Computed values

Q: What does DFT-r2SCAN give for LiMgAlH<sub>6</sub> in P6<sub>3</sub>, hexagonal?
A: The mean energy to give off all its H2 is 0.63 eV per molecule and the mass that it can give off as H2 is 9.41 %.